First-principles data

## Ni₃GeN [Pm-3m]
r2SCAN meta-GGA results
E_f: 0.02 eV per atom

## AgCO3 [Cmcm]
r2SCAN meta-GGA results
E_f: -0.89 eV per atom

## Zr₃ScCsN₅ [R3m]
r2SCAN+rVV10 results
E_f: -1.75 eV per atom

## Fr2O [R-3m]
r2SCAN+rVV10 results
E_f: -1.15 eV per atom

## BiSr₃I₃ [Pm-3m]
r2SCAN+rVV10 results
E_f: -1.70 eV per atom

## Nb₅LiO₈ [P2₁/c]
r2SCAN meta-GGA results
E_f: -2.47 eV per atom

## Nb₅Sr₂O₉ [P4/mmm]
r2SCAN meta-GGA results
E_f: -2.79 eV per atom

## CsBa2Ac8Al7Ti2Ta2O34 [P4/mmm]
r2SCAN meta-GGA results
E_f: -3.49 eV per atom

## VPaO₅ [Pnma]
r2SCAN meta-GGA results
E_f: -3.18 eV per atom

## CsLiPt8Cd2In13 [P4/nmm]
r2SCAN+rVV10 results
E_f: -0.53 eV per atom

## Ag3Sn5P6 [I-43m]
r2SCAN meta-GGA results
E_f: -0.04 eV per atom

## Pd₂CsAs₂ [Pnma]
r2SCAN meta-GGA results
E_f: -0.47 eV per atom

## Bi3HfGe5BO18 [P1]
r2SCANh results
E_f: -1.90 eV per atom

## WCs₄As₂Se₂ [Ccc2]
r2SCAN meta-GGA results
E_f: -0.83 eV per atom

## Sn₂MgSrO₆ [R3]
r2SCAN+rVV10 results
E_f: -2.40 eV per atom

## GaNi₄Y [Cmmm]
r2SCAN meta-GGA results
E_f: -0.47 eV per atom

## TiZr₃Sb₅ [P6₃/mcm]
r2SCAN meta-GGA results
E_f: -0.51 eV per atom

## AlMoSi [Fdd2]
BEEF-vdW results
E_f: -0.39 eV per atom

## Hf₁₆Ta₂CdGa₄C₁₂Bi₄ [P2/m]
r2SCAN+rVV10 results
E_f: -0.84 eV per atom

## Th₂YC₆ [C2/c]
DFT (PBEsol) results
E_f: -0.22 eV per atom

## WCuCsS₄ [I-4]
HSE06+D3 results
E_f: -0.79 eV per atom

## RbZrTi4NbSi10As2 [Pmmn]
r2SCAN meta-GGA results
E_f: -0.59 eV per atom

## Nb₂₀EuLi₃O₃₁N [P1]
r2SCAN meta-GGA results
E_f: -2.46 eV per atom

## C11b Al₂Fe
r2SCAN meta-GGA results
E_f: -0.26 eV per atom
experiment: Al2Fe (P-1): formation enthalpy = -18.9 kcal/mol (298 K)

## SnRu₃Sc₃YCs [I-4m2]
r2SCAN meta-GGA results
E_f: -0.44 eV per atom

## Al₂Ga₂SiSb₂Te [C2]
r2SCAN+rVV10 results
E_f: -0.19 eV per atom

## Pd₃FeV₂ [P4/mmm], spin polarisation off
r2SCAN meta-GGA results
E_f: -0.10 eV per atom

## RhKP₂O₇ [P2₁/c]
r2SCAN+rVV10 results
E_f: -2.12 eV per atom

## Ti2CN [R-3m]
r2SCAN meta-GGA results
E_f: -1.50 eV per atom

## Cr₂MnN₃ [P6₃22]
r2SCAN meta-GGA results
E_f: -0.70 eV per atom

## Ra₂S [P-3m1]
r2SCAN+D4 results
E_f: -1.38 eV per atom

## TaRhO₄ [Cmm2]
r2SCAN meta-GGA results
E_f: -2.17 eV per atom